{"compound": "B₄SbAs₃", "space_group": "P4̄3m, No. 215", "method": "DFT (r2SCAN)", "shear modulus (Hill average) [GPa]": 120.5, "Young's modulus (Hill average) [GPa]": 275.9, "elastic constant C11 [GPa]": 258.7, "elastic constant C12 [GPa]": 64.78, "elastic constant C44 [GPa]": 139.3}
{"compound": "InWN3", "space_group": "Pmc21", "system": "+3% biaxial strain in the (001) plane", "method": "hybrid DFT (HSE06)", "computed band gap [eV]": 2.0}
{"compound": "H₂ZnF₄", "space_group": "C2/m, No. 12", "method": "r²SCAN+D3(BJ)", "formation energy [eV per atom]": -2.0}
{"compound": "Sr₂BiTaO₆", "space_group": "Fm3̄m, No. 225", "method": "DFT-PBEsol", "formation energy [eV per atom]": -2.5}
{"compound": "Mg₂Hg₃Se₄Te", "space_group": "Imm2, No. 44", "method": "MACE-MPA-0 (machine-learned potential)", "volume [Å³ per atom]": 31}
{"compound": "C40 VSi₂", "method": "hybrid DFT (HSE06)", "density of states within about 0.2 eV of the Fermi level [states/eV per atom]": 0.316}
{"compound": "CuAlSnSe₄", "space_group": "Imma, No. 74", "method": "DFT-PBEsol", "onset of strong absorption (10 per μm) [eV]": 1.323, "reflectance at 589 nm [%]": 33.34, "refractive index at 589 nm": 3.592, "extinction coefficient at 589 nm": 0.684, "refractive index at 193 nm": 1.796, "extinction coefficient at 193 nm": 2.223}
{"compound": "Zr₃W₃C₅", "space_group": "Cm, No. 8", "system": "+1% (001) biaxial strain", "method": "vdW-DF-cx", "density of states within about 0.4 eV of the Fermi level [states/eV per atom]": 0.384}
{"compound": "Pb₃SnCd₂Te₆", "space_group": "P3̄m1, No. 164", "system": "P3̄m1 configuration, 17% heteroatomic pairs", "method": "MACE-MPA-0 (machine-learned potential)", "bulk modulus [GPa]": 41}
{"compound": "C₆H₁₄N₂", "space_group": "P2₁/c, No. 14", "system": "+2.25% (001) biaxial strain", "method": "rVV10", "hole mass (harmonic mean over directions) [m_e]": 2.125, "energy relative to the unstrained cell [meV/atom]": 0.379, "mean in-plane stress, positive in tension [GPa]": 0.353}
{"compound": "BeCu2GeS4", "space_group": "I-4", "system": "-1% biaxial strain in the (001) plane", "method": "DFT (r2SCAN)", "median energy of the optical transitions [eV]": 5.508, "energy relative to the unstrained cell [meV/atom]": 1.478, "mean in-plane stress, positive in tension [GPa]": -1.262}
{"compound": "YGaO3", "space_group": "Pm-3m", "method": "vdW-DF-C09", "elastic constant C44 [GPa]": 101.7, "Poisson's ratio (Hill average)": 0.262, "longitudinal speed of sound in a polycrystal [km/s]": 7.410, "transverse speed of sound in a polycrystal [km/s]": 4.208, "elastic Debye temperature [K]": 625.0}
{"compound": "HfO₂", "space_group": "Fm3̄m, No. 225", "system": "using the AmO₂ cell parameters", "method": "hybrid DFT (HSE06)", "computed band gap [eV]": 4.9, "lab value": "unstrained HfO2 (phase not stated): band gap 5.8 eV (approximate value)"}
{"compound": "GeH₃Cl", "space_group": "Cmc2₁, No. 36", "system": "pressure: 4 GPa", "method": "DFT (LDA)", "remark": "without LO-TO splitting", "highest zone-center phonon frequency [cm⁻¹]": 2208}
{"compound": "YbZnSbF", "space_group": "P4/nmm", "method": "DFT (r2SCAN)", "remark": "4f levels left out", "median energy of the optical transitions [eV]": 4.123}
{"compound": "Cu₂CdGeS₂Te₂", "space_group": "Ama2, No. 40", "system": "+1.6% (100) biaxial strain", "method": "vdW-DF2", "density of states within about 0.4 eV of the Fermi level [states/eV per atom]": 0.186}